DFT results

- MgCdHgTe3 [No. 156]: PBEsol lowest q = 0 optical phonon frequency ν_opt (minus sign if imaginary) 21.51 cm^-1
- Hg7S6Se [No. 160]: Stillinger-Weber (force field) lowest q = 0 optical phonon frequency ν_opt (minus sign if imaginary) 22.19 cm^-1